According to DFT-PBEsol, wurtzite AlN containing 4.17 at.% boron relative to total cations ((0001) film, +1% biaxial strain, one Al46B2N48 SQS, single-domain) (remark: not checked against measurements) has an e33 of 1.77 C/m², an e31 of -0.57 C/m², an e15 of -0.24 C/m² and an e31,f of -1.14 C/m².

At the DFT (LDA) level, wurtzite AlN with Zn on 16.7% of the cation sites and Zr on 16.7% of the cation sites ((0001) film at -1% biaxial strain, one quasi-random Al32Zn8Zr8N48 cell, single domain) (remark: not checked against measurements) shows an e33 of 2.02 C/m², an e31 of -0.80 C/m², an e15 of -0.45 C/m² and an e31,f of -1.76 C/m².

According to r2SCAN+rVV10, wurtzite GaN containing 25 at.% scandium relative to total cations ((0001) film, -1% biaxial strain, one Ga36Sc12N48 SQS, single-domain) (remark: not checked against measurements) has an e33 of 1.24 C/m², an e31 of -0.59 C/m², an e15 of -0.34 C/m² and an e31,f of -1.12 C/m².

At the DFT (LDA) level, wurtzite Al0.67Sc0.33N containing 12.5 at.% lanthanum relative to total cations (zero external stress, random alloy modelled by one Al26Sc16La6N48 SQS, no domain walls) (remark: not checked against measurements) shows an e33 of 2.46 C/m², an e31 of -0.77 C/m², an e15 of -0.44 C/m² and an e31,f of -2.32 C/m².

At the DFT-PBEsol level, polar orthorhombic (Pca21) ZrO2 with Mg on 3.12% of the cation sites and compensating vacancies on 1.56% of the O sites (biaxially strained (+1%) (001) film, one Zr31MgO63 special quasi-random supercell, monodomain state, direction 1 the long axis and direction 3 the polar axis, with P measured from fluorite) (remark: not checked against measurements) shows an e33 of -1.71 C/m², an e31 of -1.98 C/m², an e32 of -1.84 C/m², an e15 of -0.37 C/m² and an e24 of 0.67 C/m².

At the DFT-HSE06 level, Al,F-codoped polar orthorhombic Hf0.5Zr0.5O2 (Pca2₁) with Al on 12.5% of cation sites and F on 6.25% of anion sites (zero stress, single Hf14Zr14Al4O60F4 SQS, single domain, axis 1 ∥ long axis, axis 3 ∥ P (fluorite reference)) (remark: not checked against measurements; a more distorted form of the stress-free polar phase is lower) shows an e33 of -2.22 C/m², an e31 of -3.56 C/m², an e32 of -1.89 C/m², an e15 of -0.71 C/m² and an e24 of 0.44 C/m².

According to DFT-r2SCAN, polar orthorhombic (Pca21) ZrO2 with V on 12.5% of the cation sites and N on 6.25% of the anion sites (stress-free, one quasi-random Zr28V4O60N4 cell, single domain, axis 1 the long one and 3 along the polarization as counted from fluorite) (remark: not checked against measurements; the polar phase is strongly distorted; a more distorted form of the stress-free polar phase is lower) has an e33 of -1.55 C/m², an e31 of -2.09 C/m², an e32 of -1.30 C/m², an e15 of -0.32 C/m² and an e24 of 0.82 C/m².

At the DFT (LDA) level, Y- and Ta-codoped o-Hf0.5Zr0.5O2 (Pca2₁), Y at 6.25% and Ta at 6.25% of the cation sublattice (biaxially strained (0%) (001) film, one Hf14Zr14Y2Ta2O64 special quasi-random supercell, monodomain state, direction 1 the long axis and direction 3 the polar axis, with P measured from fluorite) (remark: not checked against measurements) shows an e33 of -1.63 C/m², an e31 of -1.27 C/m², an e32 of -1.49 C/m², an e15 of -0.16 C/m² and an e24 of 0.77 C/m².